Simulation summary

HSE06@PBE predicts that neutral Va<sub>Al</sub> (4-fold site) in theta-Al<sub>2</sub>O<sub>3</sub> (C2/m) (periodic cell with 30 atoms) has a calculated width of the largest electronic gap close to E<sub>F</sub> of 4.139 eV, a calculated electronic gap between occupied and empty levels of 1.306 eV, a M<sub>tot</sub> per cell of 3 Bohr magnetons and a maximum site-projected spin moment of 0.468 Bohr magnetons. Experiment gives undoped Al2O3 (θ, C2/m) a band gap of 7.4 eV.

DFT-r2SCAN predicts that a (001)-oriented surface of Ta-Nb compound Ta<sub>3</sub>Nb<sub>8</sub> (C2/m) (d<sub>slab</sub> = 12.4 Å) has a specific surface energy of 2.7 J m⁻².

MACE-MPA-0 (machine-learned potential) predicts that neutral Sb<sub>Co</sub> (4-fold site) in Co<sub>6</sub>MgSbAs<sub>3</sub> (P-6m2) (33-site supercell, all Δμ = 0 relative to the elemental phases) has an energy of formation of 3.0 eV.

r2SCAN+D3(BJ) predicts that a sheet of Cu2Bi2O2SSe (P4mm) (3 layers) (remark: doubtful) has a work function φ of 6.3 eV.

DFT-r2SCAN predicts that neutral Va<sub>Ni</sub> in Fe-Pt-Ni compound Fe<sub>5</sub>Pt<sub>2</sub>Ni (Pbam) (periodic cell with 32 atoms) has a mean outward displacement of first-shell atoms from the defect site of -0.022 angstrom and a maximum atomic displacement in the host lattice of 0.081 angstrom.

BEEF-vdW predicts that a (11-20)-oriented surface of Ag-Cu-Al compound AgCu<sub>4</sub>Al<sub>3</sub> (P3m1) (d<sub>slab</sub> = 5.5 Å) (remark: doubtful: the k-mesh, or the interpolation on it, may be too coarse) has an average DOS within approximately ±0.2 eV of the Fermi level of 0.372 states/eV per atom.

AM05 gives the (100) surface of TlSbO4 (Cmmm) (10.3 Å film) a work function φ of 6.8 eV.

DFT-HSE06 gives neutral Va<sub>Sb</sub> (site 2 of 3) in Ga<sub>8</sub>PAs<sub>4</sub>Sb<sub>3</sub> (R3m) (periodic cell with 48 atoms) (remark: doubtful: the moment doesn't fit the electron count, so bands are partly filled on this k-mesh) a calculated electronic gap between occupied and empty levels of 0.000 eV, a M<sub>tot</sub> per cell of 1.5 Bohr magnetons and a maximum site-projected spin moment of 0.159 Bohr magnetons.

r2SCAN+SOC gives neutral Ta<sub>W</sub> (8-fold site) in Ta-W-Pd compound Ta<sub>5</sub>W<sub>4</sub>Pd (P4/mmm) (40-site supercell, all Δμ = 0 relative to the elemental phases) (remark: doubtful: it includes the strain energy of another functional's geometry) an energy of formation of 0.2 eV.

DFT-PBEsol gives S<sub>Br</sub> (5-fold site) in HfRb<sub>2</sub>ClBr<sub>5</sub> (I4mm) (site fraction 1/20) a M<sub>tot</sub> per cell of 1 Bohr magnetons and a maximum site-projected spin moment of 0.496 Bohr magnetons.

DFT-HSE06 gives the (11-20) CaSrNCl surface (R3m) (d<sub>slab</sub> = 11.2 Å) a calculated lowest direct band-gap energy E<sub>dir</sub> of 1.880 eV.

optB88-vdW predicts that the (10-10) surface of Ta2NbC3 (P-3m1) (10.9 Å film) (remark: doubtful: it includes the strain energy of another functional's geometry) has a specific surface energy of 3.6 J m⁻².